Calculated properties

Compound; Symmetry; Case; Functional; Remark; Strain component in the direction normal to (0001) [%]
PbSbAsO6; P312; -2.4% biaxial strain in the (0001) plane; DFT-PBEsol; -; 2.535
CaSnPbCl6; P312; -2.4% biaxial strain in the (0001) plane; DFT-PBEsol; -; 3.928
rhombohedral GaInO3; No. 148; (0001) plane strained biaxially by +3.6%; DFT-PBE; -; -2.779
14H-SiC; P3m1; +1% biaxial strain in the (0001) plane; DFT-PBE; -; -0.198
rhombohedral Al5Cu5Ru2; No. 146; (0001) plane strained biaxially by +1%; DFT-PBE; -; -0.734
wurtzite ZnO; -; (0001) plane strained biaxially by +1.5%; DFT-PBEsol; -; -1.590
trigonal TiO2; No. 152; (0001) plane strained biaxially by -1%; DFT-PBEsol; -; 1.311
SnSSe; P3m1; -1.6% biaxial strain in the (0001) plane; PBE+D3(BJ); -; 1.266
hexagonal SbVSe4; No. 194; (0001) plane strained biaxially by -2.4%; PBE+D3(BJ); -; 3.022
Al3P2As; P3m1; -0.8% biaxial strain in the (0001) plane; DFT-PBEsol; -; 0.450
trigonal ordered MoS0.5Te1.5; No. 156; (0001) plane strained biaxially by +2%; rev-vdW-DF2; -; -1.185
rhombohedral Ni2Co2WSi7; No. 160; (0001) plane strained biaxially by +1%; DFT-PBEsol; -; -0.803
Ag2InSn; P3m1; +0.8% biaxial strain in the (0001) plane; DFT-PBEsol; -; -0.723
rhombohedral ordered LiTa0.5Nb0.5O3; No. 148; (0001) plane strained biaxially by +2%; DFT-PBEsol; -; -1.417
rhombohedral Pt2SnSb2Te6; No. 160; (0001) plane strained biaxially by -2%; rev-vdW-DF2; -; 2.909
trigonal TaZrCN; No. 156; (0001) plane strained biaxially by -0.5%; DFT-PBE; -; 0.257
ilmenite-type LiAsO3; R-3; -1.6% biaxial strain in the (0001) plane; DFT-PBEsol; -; 0.468
trigonal AlGa3N3P; No. 156; (0001) plane strained biaxially by -0.75%; DFT-PBE; -; 0.344
trigonal CrMo2WN4; No. 156; (0001) plane strained biaxially by -1.5%; DFT-PBE; doubtful; 0.813
rhombohedral WIn6O12; No. 148; (0001) plane strained biaxially by +1.5%; DFT-PBEsol; -; -1.273
rhombohedral ZnK4P2; No. 166; (0001) plane strained biaxially by +3%; DFT-PBEsol; -; -0.978
ilmenite SnZnO3; -; (0001) plane strained biaxially by +1.5%; DFT-PBEsol; -; -1.377
trigonal TiZrHfTe6; No. 156; (0001) plane strained biaxially by -0.75%; PBE+D3(BJ); -; 0.423
Zr6GaSn; P-6m2; -2% biaxial strain in the (0001) plane; DFT-PBE; -; 1.300